DFT results

With r2SCAN, we obtain for AgAlF5 in C2/c a maximum on-site magnetic moment of 0.61 μB, a magnetic polarization J of 0.00 T and a FM stabilisation energy against the most favourable competing order of -5 meV per magnetic atom. With r2SCAN, we obtain for CrRuSbO6 in P42nm a maximum on-site magnetic moment of 2.32 μB, a magnetic polarization J of 0.12 T and a FM stabilisation energy against the most favourable competing order of -103 meV per magnetic atom. Calculations on AgSnF6 in P-1 with r2SCAN+rVV10 yield a maximum on-site magnetic moment of 0.62 μB, a magnetic polarization J of 0.00 T and a FM stabilisation energy against the most favourable competing order of -2 meV per magnetic atom. With r2SCAN, we obtain for MnFe2Co3 in P-3m1 a maximum on-site magnetic moment of 3.26 μB, a magnetic polarization J of 2.37 T, a Fermi-level spin polarization magnitude of 78 % and a FM stabilisation energy against the most favourable competing order of 210 meV per magnetic atom. With r2SCAN+U, we obtain for MnPt3O4 in Cmmm a maximum on-site magnetic moment of 4.13 μB, a magnetic polarization J of 0.00 T and a FM stabilisation energy against the most favourable competing order of -22 meV per magnetic atom. With HSE06, we obtain for Pb2TiReO6 in P-1 a maximum on-site magnetic moment of 1.37 μB, a magnetic polarization J of 0.00 T and a FM stabilisation energy against the most favourable competing order of -104 meV per magnetic atom. Calculations on Rb3CuCl5 in C2/c with r2SCAN (remark: the magnetic order is undecided) yield a maximum on-site magnetic moment of 0.57 μB, a magnetic polarization J of 0.04 T and a FM stabilisation energy against the most favourable competing order of 0.0 meV per magnetic atom. With PBE, we obtain for Np2Pt2In in P4/mbm a maximum on-site magnetic moment of 3.39 μB, a magnetic polarization J of 0.00 T, a Fermi-level spin polarization magnitude of 0.0 % and a FM stabilisation energy against the most favourable competing order of -72 meV per magnetic atom. With r2SCAN, we obtain for EuSi(BO3)2 in R-3 (remark: the magnetic order is undecided) a maximum on-site magnetic moment of 6.78 μB, a magnetic polarization J of 0.80 T and a FM stabilisation energy against the most favourable competing order of 0.0 meV per magnetic atom. Calculations on Ba2Mn2CuAlP4 in P42/nmc with r2SCAN yield a maximum on-site magnetic moment of 3.65 μB, a magnetic polarization J of 0.00 T and a FM stabilisation energy against the most favourable competing order of -524 meV per magnetic atom. With r2SCAN+U, we obtain for A-site-ordered perovskite DyCu3Fe4O12 (remark: 4f moments left out) a maximum on-site magnetic moment of 3.90 μB, a magnetic polarization J of 0.00 T and a FM stabilisation energy against the most favourable competing order of -200 meV per magnetic atom. Calculations on Na3Ni2AlO6 in C2/m with r2SCAN+U yield a maximum on-site magnetic moment of 1.01 μB, a magnetic polarization J of 0.00 T and a FM stabilisation energy against the most favourable competing order of -5 meV per magnetic atom.